Computed values

crystal	system	theory	remark	¹¹⁵In C_Q [MHz]
amorphous In-Ga oxide (In:Ga = 3:1)	In atom (bonded to 5 O at 2.07 to 2.34 Å), defect-free, quenched sample 3	HSE06 on r2SCAN geometries	such values missed their lab check, which had only other elements; a learned potential made the glass	-274
In2O3 in the amorphous phase	In atom (bonded to 6 O; to 5 O without the defect; 3.65 Å from the defect) at an O vacancy holding two H (charge 0; as two H on metals; the missing O was bonded to 4 In; nearest metals In at 1.8 Å, In at 2.4 Å, In at 2.5 Å, In at 3.1 Å and In at 3.7 Å)	LAK on r2SCAN geometries	such values missed their lab check, which had only other elements; a learned potential made the glass	-308